First-principles data

According to MACE-MPA-0 (machine-learned potential), TaNbC2 in P4/mmm has a bulk modulus B of 362 GPa.
According to LDA, SrCaSn2O6 in Imm2 has a frequency of the lowest Γ-point optical mode (negative values denote imaginary frequencies) of -58.06 cm-1, an average electronic part of the relative permittivity of 4.275 and a polarization-averaged long-wavelength refractive index of 2.068.
According to PBEsol+SOC, a freestanding sheet of ReSSe has a density of states within about 0.2 eV of the Fermi energy of 0.625 states/eV per atom.
In the lab, NaBr (Fm-3m) shows a band gap of 7.7 eV (single crystal). According to GW (G0W0@PBEsol), NaBr in Pm-3m has a computed band gap of 5.19 eV.
At the PBE level, KBi2 in Fd-3m (remark: doubtful) shows a density of states within about 0.2 eV of the Fermi energy of 0.624 states/eV per atom.
At the PBEsol+U level, CuFeC2O6 in R-3 shows a net magnetization of 0.50 μB per atom.
At the SevenNet-0 (machine-learned potential) level, PtNi3SiGe3 in Pm (-2.4% uniaxial strain along [001]) shows an E_strained − E_unstrained of 1.666 meV/atom and a σ (uniaxial, tension positive) of -1.582 GPa.
At the PBEsol level, MnFe2Ni9 in P-3m1 (+3% uniaxial strain along [11-20]) shows a net magnetization of 1.20 μB per atom.
At the LDA level, H4FeMnO4 in P2/m (remark: not the ground state) shows a highest spin magnetic moment among all atomic sites of 4.465 μB.
At the PBEsol level, BiRuO3 in R3c (remark: without LO-TO splitting) shows a highest Γ-point phonon frequency of 565 cm-1.
According to SevenNet-0 (machine-learned potential), ThSn2O6 in P-31m has an enthalpy of formation of -2.38 eV atom⁻¹.
According to GFN1-xTB (tight binding), Mo3SnS8 in Imm2 (+2.25% biaxial strain in the (010) plane) has a density of states within about 0.4 eV of the Fermi energy of 0.197 states/eV per atom.
According to PBE, Mg2TiGeO6 in R3 (+1% biaxial strain in the (0001) plane) has a computed Eg (direct) of 3.156 eV.
At the revPBE level, VNi4Si10 in R-3m shows a cell volume per atom of 14.1 Å3/atom.
According to PBE, InGaAs2 in P3m1 has a cell volume per atom of 26.7 Å3/atom.
According to PBE, InGa in R-3m (remark: doubtful) has a density of states within about 0.2 eV of the Fermi energy of 0.382 states/eV per atom and a mean Fermi velocity ⟨vF⟩ of 13.46 10⁵ m/s.